DFT results

At the DFT-r2SCAN level, Pd2PbO4 (space group I4_1/a) shows an average Bader volume of Pb of 15.3 Å³, an average Bader volume of Pd of 13.7 Å³ and an average Bader volume of O of 10.7 Å³.